DFT results

- CaRhSn₂ (Cmcm, #63), r2SCAN structure, axes a < c < b: r²SCAN+SOC specific Sharvin conductance, (111) plane 0.427 ×10¹⁵ S/m²
- reaction IrCp(CO)2(g) + 1/4 CH3OH(g) → Ir(s) + CpH(g) + 9/4 CO(g): r²SCAN+rVV10//rev-vdW-DF2 (remark: this method missed its lab check, putting depositions too far uphill) electronic energy change of the reaction, ΔE 1.73 eV, Gibbs free energy of reaction at 200 °C and 1 bar partial pressure of each gas 0.20 eV, Gibbs free energy of reaction at 300 °C and 1 bar partial pressure of each gas -0.09 eV, Gibbs free energy of reaction at 400 °C and 1 bar partial pressure of each gas -0.37 eV
- reaction TiI* → Ti* + I* on Si-terminated C54-TiSi2(111) precovered with 8.8 Si per nm², 1.36 nm² cell: RPBE//rev-vdW-DF2 (remark: no saddle was found on the path) Ea along the proposed path (from the adsorbed reactant) 0.93 eV, energy of the highest point on the proposed reaction path with respect to the isolated adsorbed products 0.20 eV, ΔE_max of the proposed path (covered − clean surface, gas-phase reference) 0.10 eV
- AlClI₃ adsorbed on the Al/Rh-terminated RhAl(110) surface: optB88-vdW//rev-vdW-DF2 (remark: the same calculation in rev-vdW-DF2 missed its lab check; some starts fell apart, so it may be short-lived) energy of formation from Al(s), HCl(g), HI(g) and H₂(g) -6.89 eV
- ZnInGaO4 (R3m), P on Ga's site, ordered model, charge +2, no free-carrier scattering, 1e20 defects/cm³, averaged over directions: r²SCAN + T-matrix and Boltzmann transport (remark: this method missed its lab check on dopants that give free carriers; the defect's scattering is probably a little low; the real, disordered material conducts heat much less well; probably a little high, from the phonon mesh) reduction in lattice thermal conductivity at room temperature 15 %, defect contribution to the thermal resistivity at room temperature 6.9 m K/kW
- BCl₃/MgO(100), clean surface, coverage 0.71 per nm², intact: r²SCAN+rVV10 (remark: a bond of the surface opens) E_def,surf 1.07 eV, molecular deformation energy on adsorption 2.25 eV, interaction term of the adsorption energy, with adsorbate and surface in their deformed geometries -5.59 eV, nonlocal correlation contribution to the adsorption energy (dispersion) -0.33 eV, ΔZPE_ads 0.03 eV, highest adsorbate harmonic frequency 1003 1/cm
- gas-phase dissociative electron attachment e⁻ + AlH(iPr) → AlH⁻ + iPr: B2GP-PLYP-D3(BJ)//ωB97X-D3(BJ) (remark: not checked against measurements) thermochemical reaction threshold ΔE(0 K) 1.41 eV
- monoclinic hafnium dioxide (P2₁/c, #14), pair made of a F-for-O substitution and an O-site vacancy (FO–VO), in its lowest form at each charge: HSE06 (remark: not checked against measurements) Ω_rel at q = 0 -0.4 Å^3
- In-Zn-O in the amorphous phase (In:Zn at. ratio 1:3), Zn atom (bonded to 4 O; 3.15 Å from the defect) at interstitial H (charge -1; as H on metal; nearest metals Zn at 1.7 Å, Zn at 1.7 Å, Zn at 2.6 Å, In at 3.0 Å and Zn at 3.1 Å): LAK on r²SCAN geometries (remark: such values missed their lab check; a learned potential made the glass; usually not the lowest form at this charge; includes a lasting rearrangement of the glass) ⁶⁷Zn quadrupolar coupling constant C_Q -15.0 MHz
- amorphous MoO₃ with an OH density of 4.1 nm⁻², as a model of native Mo oxide, tricarbonyl(trimethylenemethane)ruthenium adsorbed on a full inhibitor layer of 3-hexyne (bound by hexyne + H* → C6H11*; 2.7 per nm²), 1.46 nm² cell, gas at 10 Pa: transition-state theory on rev-vdW-DF2//r²SCAN+rVV10 (remark: not checked against measurements; one patch of a glass that a learned potential made; with estimated vibrations) log10 of the equilibrium fractional coverage by the intact molecule at 250 °C, ignoring reactions -9.9
- non-crystalline Ga₂O₃, Ga atom (bonded to 4 O; 3.51 Å from the defect) at interstitial H (charge -1; as a hydroxyl; nearest metals Ga at 2.4 Å, Ga at 2.4 Å, Ga at 2.8 Å, Ga at 3.2 Å and Ga at 3.4 Å): LAK on r²SCAN geometries (remark: such values missed their lab check; a learned potential made the glass; metals trap two of the electrons, and in HSE06 such forms are almost never as stable as charge +1; includes a lasting rearrangement of the glass; the sign means little, as η is near 1) ⁷¹Ga quadrupole coupling constant (C_Q) -13.1 MHz
- Si dangling bond (backed by three Si) near the interface of HfO2/nitrided SiO2 on Si(001), 0.5 Å into the Si from interface 4, the lower (001) face of Si against SiO2: HSE06 (remark: one site in one model) integrated spin density in charge state +1 0.00 Bohr magnetons, length of the shortest bond formed by the Si atom, with Si, in the +1 charge state 2.306 angstrom, q_IAO(Si), charge state +1 0.23 e
- gas-phase reaction InMe2(NHMe) → InHMe2 + HN=CH2: transition-state theory on PBE0-D3(BJ) (remark: not checked against measurements) lg(k∞/s⁻¹) at T = 200 °C -3.0, lg(k∞/s⁻¹) at T = 300 °C -0.2, lg(k∞/s⁻¹) at T = 400 °C 1.7
- the sublimation 1/2 In2I6(s) → InI3(g), molecular crystal, space group P21/c, 2 formula units per primitive cell, hypothetical packing copied from the Ga analogue: r²SCAN+rVV10//rev-vdW-DF2 (remark: the same calculation in rev-vdW-DF2 missed its lab check on differences between like compounds; the real compound may be bridged, and far less volatile) electronic sublimation energy (no vibrational corrections) 115.4 kJ/mol, enthalpy of sublimation at 298 K 110.4 kJ/mol
- reaction dmap* + NH3* → Hdmap* + NH2* on Cu(111), Hdmap: 1-dimethylamino-2-propanol, dmap: 1-dimethylamino-2-propoxide: RPBE//rev-vdW-DF2 activation barrier from reactants adsorbed at infinite separation 0.85 eV
- SiHOC(CH₃)(CHC(CH₃)(O))_ads → acac_ads + SiH_ads on PtSi(011) (Si termination, b < a < c), acac: acetylacetonate: rev-vdW-DF2 (remark: not checked against measurements) reaction energy with each species adsorbed separately 0.63 eV